Within r2SCAN-L, Ni₂Se₃S (C2/m, #12) is found to have a density of states within about 0.4 eV of the Fermi energy of 0.469 states/eV per atom.